formula; symmetry; system; functional; result
chalcopyrite ZnSiAs2; -; under an applied pressure of 1.5 GPa; DFT (r2SCAN); volume 21.1 Å³/atom
hexagonal close-packed Mn; -; -; LDA+SOC; "density of states within about 0.2 eV of the Fermi level 1.363 states/eV per atom; mean Fermi velocity 3.182 10⁵ m/s"
trigonal ZrTiNbN3; P3m1; -; hybrid DFT (HSE06); "density of states within about 0.2 eV of the Fermi level 0.317 states/eV per atom; shear modulus (Hill average) 169.6 GPa; Young's modulus (Hill average) 428.8 GPa; elastic constant C11 508.0 GPa; elastic constant C12 165.4 GPa; elastic constant C13 226.0 GPa"
orthorhombic InSbS3; Cmc21; -; rVV10; volume 24.8 Å³/atom